First-principles data

r2SCAN with HSE06 band edges predicts that Se on O's site in ZnInGaO4 (space group R3m) (on the 3a site with 1 Ga + 3 Zn neighbours at a mean 1.98 Å, in the growth that favours it most, with chemical potentials relative to the elements of 0 eV for Se and -1.58 eV for O) (remark: a lower state may be missing; an unsure finite-size correction; not checked against measurements) has a formation energy with Fermi level at valence band top (charge +5) of -2.47 eV, a formation energy with Fermi level at valence band top (charge +4) of -1.96 eV and a formation energy with Fermi level at valence band top (charge +3) of -0.79 eV. HSE06 hybrid DFT predicts that a Na dopant on a Si site (NaSi) in 4H-SiC (site 2a, first shell 4 × C at 1.88 Å on average, μ$_{i}$ = μ$_{i}$(elemental)) (remark: not checked against measurements) has a formation energy with Fermi level at valence band top (charge -3) of 12.96 eV. r2SCAN with HSE06 band edges + a polaron self-interaction correction predicts that a Ta dopant on a Ti site (TaTi) in rutile TiO$_{2}$ (space group No. 136) (optimal growth conditions for doping, Ta at -1.66 eV and Ti at -2.55 eV on a chemical-potential scale where the pure elements are 0) (remark: not checked against measurements) has a formation energy with Fermi level at valence band top (charge 0) of 0.07 eV. r2SCAN+rVV10 with HSE06 band edges predicts that Cu on Cd's site in wurtzite CdS (space group P63mc) (in the growth that favours it most, with chemical potentials relative to the elements of -0.49 eV for Cu and -1.5 eV for Cd) (remark: not checked against measurements) has a formation energy with Fermi level at valence band top (charge +2) of 1.10 eV and a formation energy with Fermi level at valence band top (charge -1) of 1.93 eV. r2SCAN+rVV10 with HSE06 band edges gives a Mg dopant on a Mo site (MgMo) in 2H-MoSe$_{2}$ (optimal growth conditions for doping, Mg at -2.88 eV and Mo at -2.13 eV on a chemical-potential scale where the pure elements are 0) (remark: the defect may not keep this charge in a larger cell; not checked against measurements) a formation energy with Fermi level at valence band top (charge +2) of 4.16 eV and a formation energy with Fermi level at valence band top (charge +1) of 3.86 eV. r2SCAN+rVV10 with HSE06 band edges gives interstitial Al in 1T-HfS2 (space group P-3m1) (in the growth that favours it most, with chemical potentials relative to the elements of -0.38 eV for Al) (remark: a lower state may be missing; not checked against measurements) a formation energy with Fermi level at valence band top (charge +3) of -3.72 eV and a formation energy with Fermi level in mid gap of -0.94 eV. r2SCAN+rVV10 with HSE06 band edges gives a Mg dopant on a Ge site (MgGe) in α-GeTe (optimal growth conditions for doping, Mg at -1.98 eV and Ge at 0 eV on a chemical-potential scale where the pure elements are 0) (remark: the defect may not keep this charge in a larger cell; not checked against measurements) a formation energy with Fermi level at valence band top (charge -2) of 2.30 eV. HSE06 hybrid DFT gives F at an interstitial site ($\mathrm{F_{i}}$) in monoclinic Al$_{3}$YN$_{4}$ (space group No. 8) (ordered alloy, chemical potentials referenced to the elemental phases) (remark: a lower state may be missing; the guest may have taken a host atom's site; not checked against measurements) a formation energy with Fermi level at valence band top (charge +2) of -4.97 eV and a formation energy with Fermi level at valence band top (charge +1) of -4.00 eV.